Calculated properties

Within DFT-HSE06, a V_Ge center in the near-interface region of SiO2-on-Si0.5Ge0.5(001) with Si0.5Ge0.5 strained in plane to Si (at a depth of 9.1 Å in the Si0.5Ge0.5 from interface 2, with 2 Ge + 2 Si as nearest neighbors) (remark: one site in one model; one charge is only metastable; this method missed its lab check) is found to have a defect level (-3/-4) above EV of a-SiO2 of 5.99 eV and a trap depth below the conduction band of amorphous SiO2, -3/-4 transition of 1.48 eV. Within DFT-HSE06, a V_Ge center in the near-interface region of SiO2-on-Si0.75Ge0.25(110) with Si0.75Ge0.25 strained in plane to Si (at a depth of 4.8 Å in the Si0.75Ge0.25 from interface 1, with 1 Ge + 3 Si as nearest neighbors) (remark: one site in one model; one charge is only metastable; the defect moves or rebonds away from this site; its rebonding leaves an atom further out short of a bond; not converged with the cell's size; this method missed its lab check) is found to have a defect level (-3/-4) above EV of a-SiO2 of 5.00 eV and a trap depth below the conduction band of amorphous SiO2, -3/-4 transition of 2.47 eV.